Calculated properties

compound  symmetry  system  theory  result
Mg5PdGa  P4/mmm  -  DFT (PBEsol)  density of states within about 0.2 eV of the Fermi level 0.326 states/eV per atom
orthorhombic SnAu  Cmcm  -  DFT (PBEsol)  density of states within about 0.2 eV of the Fermi level 0.456 states/eV per atom; mean Fermi velocity 10.06 10⁵ m/s; Drude plasma energy (mean over directions) 8.471 eV; resistivity times mean free path, ρλ (mean over directions) 7.992 10⁻¹⁶ Ω m²; energy relative to the P63/mmc structure 28.35 meV/atom
ScPtPdIn  F-43m  -  rev-vdW-DF2  density of states within about 0.2 eV of the Fermi level 0.484 states/eV per atom; mean Fermi velocity 6.602 10⁵ m/s
trigonal CuAg2Pt3  P-3m1  +1% uniaxial strain parallel to [11-20]  hybrid DFT (HSE06)  density of states within about 0.2 eV of the Fermi level 0.312 states/eV per atom; energy relative to the unstrained cell 0.968 meV/atom; uniaxial stress, positive in tension 2.210 GPa
ZnTi2N MAX phase  -  -  r²SCAN+rVV10  density of states within about 0.2 eV of the Fermi level 0.492 states/eV per atom
Sc2N  P63mc  +3.6% biaxial strain in the (11-20) plane  r²SCAN+D3(BJ)-ATM  density of states within about 0.2 eV of the Fermi level 0.772 states/eV per atom; energy relative to the unstrained cell 28.60 meV/atom; mean in-plane stress, positive in tension 7.605 GPa
trigonal GaTiHfC  P-3m1  -  revTPSS  density of states within about 0.2 eV of the Fermi level 0.327 states/eV per atom
tetragonal Ga2ZnAuLa  I-4m2  -  optB88-vdW  density of states within about 0.2 eV of the Fermi level 0.385 states/eV per atom
hexagonal NiCuTa  P63/mmc  -  hybrid DFT (HSE06)  density of states within about 0.2 eV of the Fermi level 0.530 states/eV per atom
ScZrRhCu  F-43m  -  DFT (PBEsol)  density of states within about 0.2 eV of the Fermi level 0.746 states/eV per atom; mean Fermi velocity 3.925 10⁵ m/s
kotulskite (palladium monotelluride)  -  ε_biax = +1% in the (0001) plane, all other strains zero  DFT (PBEsol)  density of states within about 0.2 eV of the Fermi level 0.519 states/eV per atom; mean Fermi velocity 5.845 10⁵ m/s; energy relative to the unstrained cell 3.362 meV/atom; mean in-plane stress, positive in tension 2.518 GPa
tetragonal Mo2W4NbTa  P-4m2  -  hybrid DFT (HSE06)  density of states within about 0.2 eV of the Fermi level 0.314 states/eV per atom
cubic Ir4N  Pm-3m  fixed Co4N cell  LAK  density of states within about 0.2 eV of the Fermi level 0.940 states/eV per atom
tetragonal CuY4La  P4/mmm  -  hybrid DFT (HSE06)  density of states within about 0.2 eV of the Fermi level 1.170 states/eV per atom; shear modulus (Hill average) 22.06 GPa; Young's modulus (Hill average) 56.11 GPa; elastic constant C11 74.38 GPa; elastic constant C12 25.41 GPa; elastic constant C13 25.88 GPa
trigonal In3NAs2  P3m1  +1.5% uniaxial strain parallel to [0001]  hybrid DFT (HSE06)  density of states within about 0.2 eV of the Fermi level 0.096 states/eV per atom
trigonal Bi2CoO6  P-31m  +0.8% uniaxial strain parallel to [0001]  HLE17  density of states within about 0.2 eV of the Fermi level 0.172 states/eV per atom; spin polarisation near the Fermi level -95.49 %; largest spin moment on one atom 2.666 μB